Simulation summary

Task: estimate the r2SCAN with HSE06 band edges result for a HfW2/ZnTe(001) Schottky contact (remark: this method failed its lab check).
Answer: φBn 1.31 eV and φBp 0.65 eV

Task: estimate the r2SCAN+rVV10 with HSE06 band edges result for I41md NbAs(103) on P63/mmc WS2(0001) (remark: this method failed a lab check: a barrier's change between two metals on one substrate).
Answer: φBn 0.94 eV and φBp 0.56 eV

Task: estimate the r2SCAN+rVV10 with HSE06 band edges result for trigonal ZrSe2(0001) contacted by L21 Co2FeAl(111) (remark: this method failed a lab check: a barrier's change between two metals on one substrate).
Answer: φBn 0.17 eV and φBp 0.68 eV

Task: estimate the r2SCAN+rVV10 with HSE06 band edges result for V2O5(001) with a Cu(001) overlayer.
Answer: φBn 0.49 eV

Q: What does r2SCAN with HSE06 band edges give for a Tb/AlGaN2(000-1) Schottky contact (remark: this method failed its lab check; 4f levels left out)?
A: The φBn is 2.04 eV and the φBp is 2.14 eV.

Task: estimate the r2SCAN with HSE06 band edges result for a Nb3Sb/3C-SiC(110) Schottky contact (remark: this method failed its lab check).
Answer: φBn 0.46 eV and φBp 1.76 eV

Q: What does r2SCAN+rVV10 with HSE06 band edges give for cubic MgRh2O4(111) contacted by rhombohedral Ti5Al2C3(0001) (remark: this method failed a lab check: a barrier's change between two metals on one substrate)?
A: The φBn is 0.54 eV and the φBp is 2.58 eV.

Task: estimate the r2SCAN+rVV10 with HSE06 band edges result for hexagonal WSe2(0001) contacted by cubic YZn(111) (remark: this method failed a lab check: a barrier's change between two metals on one substrate).
Answer: φBn 0.38 eV and φBp 1.04 eV

Task: estimate the r2SCAN+rVV10 with HSE06 band edges result for P63/mcm Nb5N6(0001) on P63/mmc WSe2(0001) (remark: this method failed a lab check: a barrier's change between two metals on one substrate).
Answer: φBn 0.49 eV and φBp 0.93 eV

Task: estimate the r2SCAN with HSE06 band edges result for a WSi2/Si(110) Schottky contact, with Ca segregation (remark: this method failed its lab check).
Answer: φBn 0.26 eV and φBp 0.86 eV

Q: What does r2SCAN+rVV10 with HSE06 band edges give for tetragonal CuInS2(101) contacted by δ-Ni2Si(100) (remark: this method failed a lab check: a barrier's change between two metals on one substrate)?
A: The φBn is 0.46 eV and the φBp is 0.73 eV.

Q: What does r2SCAN with HSE06 band edges give for a ZrIr3/6H-SiC(0001) Schottky contact (remark: this method failed its lab check)?
A: The φBn is 1.02 eV and the φBp is 1.88 eV.

Q: What does r2SCAN+rVV10 with HSE06 band edges give for rhombohedral YOF(0001) contacted by TiSi2(010) (Fddd) (remark: this method failed a lab check: a barrier's change between two metals on one substrate)?
A: The φBn is 2.21 eV and the φBp is 4.45 eV.

Q: What does r2SCAN+rVV10 with HSE06 band edges give for Pt3Sn(111) on GeO2(110) (rutile structure)?
A: The φBn is 1.38 eV.

Q: What does r2SCAN with HSE06 band edges give for a Hf5Ge3/ZnO(10-10) Schottky contact (remark: this method failed its lab check)?
A: The φBn is -0.22 eV and the φBp is 2.71 eV.

Task: estimate the r2SCAN+rVV10 with HSE06 band edges result for cubic CdTe(100) contacted by cubic TiRu(100) (remark: this method failed a lab check: a barrier's change between two metals on one substrate).
Answer: φBn 0.48 eV and φBp 0.81 eV